Computed values

DFT-r2SCAN predicts that an O atom (bonded to 3 In and 1 Ga; 2.75 Å from the defect) at an O vacancy (charge +2; the missing O was bonded to 3 Ga; nearest metals Ga at 1.7 Å, Ga at 2.1 Å, Ga at 2.7 Å, Ga at 2.7 Å and In at 3.3 Å) in amorphous InGaZnO4 (cooled at 3 K/ps) (remark: not checked against measurements; a learned potential made the glass; includes a lasting rearrangement of the glass; without the cell's charged background, about 0.2 eV higher per unit of positive charge; with the core hole its sign may differ) has an initial-state O 1s binding-energy shift (relative to its element's mean in the defect-free film) of 0.63 eV and an initial-state O 1s binding-energy shift (relative to the same atom without the defect) of -0.24 eV.